Simulation summary

Within HSE, the (010) surface of Sr3CaCu4O8 (Pmmm) (ending in half a plane of Cu4O4 over Sr3CaO4, from the bulk band edges) is found to have a CBM depth below vacuum of 2.98 eV.
Sc4In3Al(104) surface (P4/mmm) (Sc4In3Al-terminated, with Sc4In3Al beneath) was studied in r²SCAN, where its γ_surf equals 1.15 J m⁻².
The point defect Al_{Si} in BaSi7N10 (Pc) (site 2a at 0.11 0.38 0.36, in the growth that favours it most) was studied in r2SCAN with HSE06 band edges (remark: further charges may be stable), where its formation energy ΔE_f with the Fermi level at the center of the bandgap equals 0.35 eV.
Ni interstitial migration in zincblende cadmium(II) telluride (q=0) was studied in r²SCAN (remark: The lowest form's or the saddle's largest moves, in the smaller cell and then in HSE06, add up to over 0.8 Å, so HSE06's value is less sure), where its 3D migration barrier equals 0.26 eV.
Within r²SCAN, PrCuSb2(101) surface (P4/nmm) (Sb-terminated, with CuSb beneath) is found to have an outward shift δz of outer Sb atoms with respect to mid-slab of -0.02 Å.
The point defect N_{S} in ScInS2 (R-3m) (in the growth that favours it most) was studied in r2SCAN with HSE06 band edges, where its formation energy ΔE_f with the Fermi level at the center of the bandgap equals 0.58 eV.
The (100) surface of KPO2F2 (Pnma) (ending in half a plane of F over PO2, F, K, half a plane of F and K, from the bulk band edges) was studied in r²SCAN, where its E_vac − E_VBM equals 8.61 eV.
holmium aluminium borate(11-23) surface (R32) (terminated by a half layer of O, with Al (out of Al2BO), B, 2 O (out of 3 O), a half layer of O, O, a half layer of B, Al, 2 O, 2 O, Al2B (out of Al2BO) and B beneath, from the bulk band edges) was studied in HSE (remark: 4f levels left out), where its CBM depth below vacuum equals 1.12 eV.
Within HSE, the point defect V_{Se} in AgIn3P2Se2 (P-4m2) is found to have a transition level (2+/0) above E_v of 0.32 eV, a transition level (2+/0) below E_c of 0.62 eV, an acceptor level (0/-) above E_v of 0.91 eV and an acceptor level (0/-) below E_c of 0.03 eV.
Mg_{Zr}–H_{i} in monoclinic zirconium oxide was studied in HSE, where its transition level (-/3-) above E_v equals 4.56 eV and its transition level (-/3-) below E_c equals 0.65 eV.
Within r²SCAN, BaTi2As2O(100) surface (P4/mmm) (TiAs2-terminated, with BaTiO beneath) is found to have a vacuum work function of 4.59 eV.
Within r²SCAN, the (100) surface of CeY3S6 (P21/m) (ending in Ce over S) is found to have a magnetic moment within the atomic spheres of the uppermost Ce atoms of 0.97 Bohr magnetons.
Within r2SCAN with HSE06 band edges, the point defect Li_{Mg} in Na2MgSi5O12 (P2/c) (in the growth that favours it most) is found to have a formation energy ΔE_f with the Fermi level at the center of the bandgap of 0.06 eV.
Within HSE, the point defect V_{O} in α-quartz germanium oxide (P3121) (remark: at or just beyond a band edge in HSE06) is found to have an acceptor level (0/-) above E_v of 5.76 eV and an acceptor level (0/-) below E_c of -0.29 eV.
A (210) slab of celestine (strontium sulphate) (Pnma) (O-terminated, with O and SrSO2 beneath, from the bulk band edges) was studied in r²SCAN, where its CBM depth below vacuum equals 1.14 eV.
Within r²SCAN, the (10-14) surface of LiBiF6 (R-3) (ending in half a plane of F over half a plane of F and LiBiF2, from the bulk band edges) is found to have an E_vac − E_VBM of 11.13 eV.
Within r2SCAN+rVV10 with HSE06 band edges, the point defect F_{S} in WMoSe2S2 (P-6m2) (in the growth that favours it most) is found to have a formation energy E_f of the defect with charge +1 for a Fermi level at the top of the valence band of 1.43 eV, a formation energy E_f of the defect with charge 0 for a Fermi level at the top of the valence band of 1.89 eV and a formation energy E_f of the defect with charge -1 for a Fermi level at the top of the valence band of 3.18 eV.
Within r²SCAN, EuAl2Ge2(0001) surface (P-3m1) (terminated by a half layer of Eu, with Ge beneath) is found to have a magnetic moment within the atomic spheres of the uppermost Eu atoms of 6.87 Bohr magnetons.
The point defect P_{In} in zincblende indium(III) phosphide was studied in r2SCAN+rVV10 with HSE06 band edges, where its unpaired-spin count for q = +2 equals 0.00, its unpaired-spin count for q = +1 equals 1 and its unpaired-spin count for q = 0 equals 0.00.
A neutral Sn vacancy in half-Heusler ScAuSn (F-43m) (Sn-rich) was studied in r²SCAN (remark: ends as Au on Sn's site beside a vacancy of Au), where its unrelaxed defect formation energy equals 3.94 eV and its ΔM_tot equals 0.0 Bohr magnetons.
Within r²SCAN, TiMo5Si2(110) surface (P-4m2) (terminated by a half layer of Si, with 2 Mo beneath) is found to have a γ_surf of 2.86 J m⁻².
Within HSE, IrGa3(111) surface (P42/mnm) (Ga-terminated, with a half layer of Ga and 2 Ga beneath, from the bulk band edges) is found to have an E_vac − E_VBM of 4.43 eV.
Within r2SCAN with HSE06 band edges, the point defect Pd_{Nb} in Nb2Pd3Se8 (Pbam) is found to have a ZPL position for hole capture by a center of charge -1 of 0.73 eV, a relaxation energy for hole capture in charge state -1 of 0.09 eV, an average phonon energy for hole capture in charge state -1 of 12 meV, a S (Huang–Rhys, lower bound) for h⁺ capture at q = -1 of 7.8, a classical nonradiative hole-trapping barrier (defect charge -1 before capture) of 1.11 eV and a peak photon energy emitted if hole capture by the -1 charge state is radiative of 0.64 eV.
Within r2SCAN with HSE06 band edges, S on N's site in Sr2TaN3 (Cmc21) (site 8b at 0.14 0.2 0.53, in the growth that favours it most) (remark: further charges may be stable) is found to have a formation energy ΔE_f with the Fermi level at the center of the bandgap of 1.49 eV.
Within r²SCAN, RhAsS(100) surface (Pca21) (AsS-terminated, with 2 Rh beneath) is found to have a γ_surf of 1.25 J m⁻².
Within r²SCAN, CaBe2Ge2-type SrPd2Sb2(101) surface (terminated by a half layer of Sr, with a half layer of Sr and PdSb beneath) is found to have a half the trace of the surface stress tensor (tensile positive) of 0.9 N/m.
Within r2SCAN+rVV10, SnSbSe2Br (P21/m) is found to have an E_hull of 52 meV per atom, an E_coh per atom of 3.07 eV per atom, a mass density of 5.29 g/cm3 and a SOC-corrected formation energy of -0.428 eV per atom.
Within r²SCAN, CaIrZn2(001) surface (Cmcm) (Zn-terminated, with CaIr beneath) is found to have an outward shift δz of outer Zn atoms with respect to mid-slab of -0.11 Å.
LiSbS2(4-1-32) surface (R-3) (terminated by a half layer of Li6Sb6S10, with S beneath, from the bulk band edges) was studied in HSE, where its CBM depth below vacuum equals 4.28 eV.
Within r2SCAN+U, alpha-BFO is found to have an E_hull of 4 meV per atom, a mass density of 8.29 g/cm3 and a SOC-corrected formation energy of -1.440 eV per atom. In experiments on it, the density is 8.38 g/cm³ (bulk).
Within r²SCAN, the (11-1) surface of BaPt2Sb2 (C2/m) (ending in half a plane of Ba over Pt) is found to have a half the trace of the surface stress tensor (tensile positive) of 1.1 N/m.
Within r²SCAN, the (001) surface of LaY15O24 (C2) (ending in YO3 over LaY, from the bulk band edges) is found to have a CBM depth below vacuum of 0.30 eV.